Calculated properties

At the MACE-MPA-0 (machine-learned potential) level, Mo2Si3C5 (Imm2) shows a formation energy from the elements of 0.20 eV per atom.

According to DFT-r2SCAN, the (11-20) surface of Ba2Pt6GaAs (R-3m) (13.4 Å film) has an electronic density of states near the Fermi level (within about 0.2 eV) of 0.412 states/eV per atom.

According to WC, HfWSi2C4 (P3m1) has an electronic density of states near the Fermi level (within about 0.4 eV) of 0.279 states/eV per atom.

At the PBEsol+D3(BJ) level, NaCuC2 (110) (P4/mmm) (15.8-Å-thick slab) (remark: doubtful: it includes the strain energy of another functional's geometry) shows a surface formation energy of 0.36 J/m^2.

According to MS-B86bl, ZrRhZnIn (F-43m) has an electronic density of states near the Fermi level (within about 0.4 eV) of 0.413 states/eV per atom.

At the DFT-PBEsol level, AuPO4 (C2/c) shows a unit cell dimension a of 7.651 angstrom, a c lattice constant of 7.631 angstrom and a conventional unit-cell parameter β of 98.80 degrees.

At the DFT-HSE06 level, Mo3Rh5 (Amm2) shows an electronic density of states near the Fermi level (within about 0.4 eV) of 0.568 states/eV per atom.

According to DFT-r2SCAN, a Cl atom occupying a Se lattice site (site 3 of 4) in MgPb2Se3 (P-3m1) (on 1 of 18 sublattice sites) has a unit cell dimension a of 4.141 angstrom, a c lattice constant of 21.36 angstrom, an average distance from the dopant site to its 6 nearest neighbors of 3.152 angstrom and a relative change in volume per atom of -0.085 %.

At the TM level, a neutral Pt monovacancy in Sr6RhPt (P-31c) (32-atom supercell, elemental reference states) (remark: doubtful: it includes the strain energy of another functional's geometry) shows an energy of formation of 1.17 eV.

At the DFT-PBEsol level, Ag3Zn6Ga2BO12 (I222) shows an energy of mixing ΔE_mix (reference states: AgZn2BO4 and AgZn2GaO4, both in space group I-42m) of 6.818 meV per atom.

At the PET-OMat-S (machine-learned potential) level, the (110) surface of Co2ZnAl3 (P4/mmm) (8.1 Å film) shows a surface formation energy of 1.46 J/m^2.

At the DFT-HSE06 level, the (10-10) surface of Sr6RhSb2 (P-62m) (15.0 Å film) shows a theoretical band gap Eg of 0.00 eV.

According to PET-OMat-S (machine-learned potential), a neutral Al monovacancy (11-fold site) in RhAl6Ge2 (P31m) (54-atom supercell, elemental reference states) has an energy of formation of 0.36 eV.

According to r²SCAN+SOC, a N atom occupying a Ge lattice site (next to 2 Ge and 2 Si) in Sn2SiGe3 (Pmm2) (on 1 of 12 sublattice sites) has an electronic density of states near the Fermi level (within about 0.4 eV) of 0.184 states/eV per atom.

According to DFT-r2SCAN, AuAg5In2 (Pbam) has a unit cell dimension a of 5.982 angstrom, a cell parameter along the b axis of 11.91 angstrom and a c lattice constant of 4.117 angstrom.

At the DFT-HSE06 level, a Mo atom occupying a vanadium lattice site (site 1 of 4) in V2O3F3 (P1) (on 1 of 12 sublattice sites) (remark: doubtful) shows a theoretical widest band gap in the vicinity of the Fermi level of 2.808 eV.